Simulation summary

## SrBr2·H2O (space group Pnma)
r2SCAN + SOC results
SOC-induced valence-band spin splitting: 0.00 meV
spin-splitting coefficient αVB: 0.00 eV Å
conduction-band spin splitting: 0.00 meV
linear spin-splitting coefficient of the conduction band: 0.00 eV Å

## BaGaSbO5 (space group C2/c)
r2SCAN + SOC results
SOC-induced valence-band spin splitting: 0.00 meV
spin-splitting coefficient αVB: 0.00 eV Å
conduction-band spin splitting: 0.00 meV
linear spin-splitting coefficient of the conduction band: 0.00 eV Å

## KYGeCl6 (space group P-31c)
r2SCAN + SOC results
SOC-induced valence-band spin splitting: 0.00 meV
spin-splitting coefficient αVB: 0.00 eV Å
conduction-band spin splitting: 0.00 meV
linear spin-splitting coefficient of the conduction band: 0.00 eV Å

## RbLaSiS4 (space group Pnma)
r2SCAN + SOC results
SOC-induced valence-band spin splitting: 0.00 meV
spin-splitting coefficient αVB: 0.00 eV Å
conduction-band spin splitting: 0.00 meV
linear spin-splitting coefficient of the conduction band: 0.00 eV Å

## C14H26MgO20S2 (space group P-1)
r2SCAN + SOC results
SOC-induced valence-band spin splitting: 0.00 meV
spin-splitting coefficient αVB: 0.00 eV Å
conduction-band spin splitting: 0.00 meV
linear spin-splitting coefficient of the conduction band: 0.00 eV Å

## C20H18N2O8 (space group P-1)
r2SCAN + SOC results
SOC-induced valence-band spin splitting: 0.00 meV
spin-splitting coefficient αVB: 0.00 eV Å
conduction-band spin splitting: 0.00 meV
linear spin-splitting coefficient of the conduction band: 0.00 eV Å

## GaPSe2S2 (space group C2)
r2SCAN + SOC results
SOC-induced valence-band spin splitting: 3 meV
spin-splitting coefficient αVB: 0.12 eV Å
conduction-band spin splitting: 0.00 meV
linear spin-splitting coefficient of the conduction band: 0.07 eV Å

## BaYAgS3 (space group C2/m)
r2SCAN + SOC results
SOC-induced valence-band spin splitting: 0.00 meV
spin-splitting coefficient αVB: 0.00 eV Å
conduction-band spin splitting: 0.00 meV
linear spin-splitting coefficient of the conduction band: 0.00 eV Å

## C8H3BrS3 (space group P21/c)
r2SCAN + SOC results
SOC-induced valence-band spin splitting: 0.00 meV
spin-splitting coefficient αVB: 0.00 eV Å
conduction-band spin splitting: 0.00 meV
linear spin-splitting coefficient of the conduction band: 0.00 eV Å

## BaAu2GeSe2S2 (space group C2)
r2SCAN + SOC results
SOC-induced valence-band spin splitting: 27 meV
spin-splitting coefficient αVB: 0.27 eV Å
conduction-band spin splitting: 7 meV
linear spin-splitting coefficient of the conduction band: 0.26 eV Å

## LiBaLaBr6 (space group P-31c)
r2SCAN + SOC results
SOC-induced valence-band spin splitting: 0.00 meV
spin-splitting coefficient αVB: 0.00 eV Å
conduction-band spin splitting: 0.00 meV
linear spin-splitting coefficient of the conduction band: 0.00 eV Å

## C16H15NO3 (space group P-1)
r2SCAN + SOC results
SOC-induced valence-band spin splitting: 0.00 meV
spin-splitting coefficient αVB: 0.00 eV Å
conduction-band spin splitting: 0.00 meV
linear spin-splitting coefficient of the conduction band: 0.00 eV Å

## CaH4I2O10·4H2O (space group C2/c)
r2SCAN + SOC results
SOC-induced valence-band spin splitting: 0.00 meV
spin-splitting coefficient αVB: 0.00 eV Å
conduction-band spin splitting: 0.00 meV
linear spin-splitting coefficient of the conduction band: 0.00 eV Å

## AgAsS3 (space group Pnma)
r2SCAN + SOC results
SOC-induced valence-band spin splitting: 0.00 meV
spin-splitting coefficient αVB: 0.00 eV Å
conduction-band spin splitting: 0.00 meV
linear spin-splitting coefficient of the conduction band: 0.00 eV Å

## NaSrYBr6 (space group P-31c)
r2SCAN + SOC results
SOC-induced valence-band spin splitting: 0.00 meV
spin-splitting coefficient αVB: 0.00 eV Å
conduction-band spin splitting: 0.00 meV
linear spin-splitting coefficient of the conduction band: 0.00 eV Å

## Sr4GaNbO8 (space group P21/c)
r2SCAN + SOC results
SOC-induced valence-band spin splitting: 0.00 meV
spin-splitting coefficient αVB: 0.00 eV Å
conduction-band spin splitting: 0.00 meV
linear spin-splitting coefficient of the conduction band: 0.00 eV Å

## C11H11Cl4N3OPd (space group P-1)
r2SCAN + SOC results
SOC-induced valence-band spin splitting: 0.00 meV
spin-splitting coefficient αVB: 0.00 eV Å
conduction-band spin splitting: 0.00 meV
linear spin-splitting coefficient of the conduction band: 0.00 eV Å

## Rb6HCl5 (space group C2/m)
r2SCAN + SOC results
SOC-induced valence-band spin splitting: 0.00 meV
spin-splitting coefficient αVB: 0.00 eV Å
conduction-band spin splitting: 0.00 meV
linear spin-splitting coefficient of the conduction band: 0.00 eV Å

## Hf2FePdSb2 (space group I-42d)
r2SCAN + SOC results
SOC-induced valence-band spin splitting: 6 meV
conduction-band spin splitting: 1 meV

## C21H14N4 (space group P-1)
r2SCAN + SOC results
SOC-induced valence-band spin splitting: 0.00 meV
spin-splitting coefficient αVB: 0.00 eV Å
conduction-band spin splitting: 0.00 meV
linear spin-splitting coefficient of the conduction band: 0.00 eV Å

## K11Cd2Sb5 (space group P-1)
r2SCAN + SOC results
SOC-induced valence-band spin splitting: 0.00 meV
spin-splitting coefficient αVB: 0.00 eV Å
conduction-band spin splitting: 0.00 meV
linear spin-splitting coefficient of the conduction band: 0.00 eV Å

## Ag2AsPS4 (space group P1)
r2SCAN + SOC results
SOC-induced valence-band spin splitting: 33 meV
conduction-band spin splitting: 50 meV

## Na2Mo3Te3O16 (space group C2)
r2SCAN + SOC results
SOC-induced valence-band spin splitting: 0.00 meV
conduction-band spin splitting: 66 meV

## elpasolite Cs2KBiF6
r2SCAN + SOC results
SOC-induced valence-band spin splitting: 0.00 meV
spin-splitting coefficient αVB: 0.00 eV Å
conduction-band spin splitting: 0.00 meV
linear spin-splitting coefficient of the conduction band: 0.00 eV Å

## KScIn2Cl6 (space group R-3)
r2SCAN + SOC results
SOC-induced valence-band spin splitting: 0.00 meV
spin-splitting coefficient αVB: 0.00 eV Å
conduction-band spin splitting: 0.00 meV
linear spin-splitting coefficient of the conduction band: 0.00 eV Å

## InGaP2S8 (space group P222)
r2SCAN + SOC results
SOC-induced valence-band spin splitting: 0.00 meV
conduction-band spin splitting: 0.00 meV

## RbNa2Au3As2 (space group R-3m)
r2SCAN + SOC results
SOC-induced valence-band spin splitting: 0.00 meV
spin-splitting coefficient αVB: 0.00 eV Å
conduction-band spin splitting: 0.00 meV
linear spin-splitting coefficient of the conduction band: 0.00 eV Å

## CsAcTiO4 (space group P21/m)
r2SCAN + SOC results
SOC-induced valence-band spin splitting: 0.00 meV
spin-splitting coefficient αVB: 0.00 eV Å
conduction-band spin splitting: 0.00 meV
linear spin-splitting coefficient of the conduction band: 0.00 eV Å

## Rb2SbBr5 (space group I4mm)
r2SCAN + SOC results
SOC-induced valence-band spin splitting: 8 meV
spin-splitting coefficient αVB: 0.13 eV Å
conduction-band spin splitting: 10 meV
linear spin-splitting coefficient of the conduction band: 0.16 eV Å

## SrGa2Se2S2 (space group Cccm)
r2SCAN + SOC results
SOC-induced valence-band spin splitting: 0.00 meV
spin-splitting coefficient αVB: 0.00 eV Å
conduction-band spin splitting: 0.00 meV
linear spin-splitting coefficient of the conduction band: 0.00 eV Å

## BaMgS2 (space group P4/nmm)
r2SCAN + SOC results
SOC-induced valence-band spin splitting: 0.00 meV
spin-splitting coefficient αVB: 0.00 eV Å
conduction-band spin splitting: 0.00 meV
linear spin-splitting coefficient of the conduction band: 0.00 eV Å

## CsNaRe2O8 (space group P-3m1)
r2SCAN + SOC results
SOC-induced valence-band spin splitting: 0.00 meV
spin-splitting coefficient αVB: 0.00 eV Å
conduction-band spin splitting: 0.00 meV
linear spin-splitting coefficient of the conduction band: 0.00 eV Å